Simulation summary

- MnFeNi2 (space group Pmmm): MACE-MPA-0 (machine-learned potential) (remark: not the ground state) formation energy from the elements -0.04 eV atom⁻¹
- CoRu, (001)-oriented film, about 12 Å thick: PBEsol lattice parameter a 2.557 angstrom, lattice constant b 9.335 angstrom, ⟨dNN⟩ 2.390 angstrom, distance between the outermost atomic planes 9.890 angstrom
- Ga2AlSb3 (space group Imm2): PET-OMAD-S (machine-learned potential) average volume per atom 28.7 A^3/atom
- (100)-oriented CeRh2P2 surface (space group P4/nmm), 4.1 Å film: MS2 work function φ 4.12 eV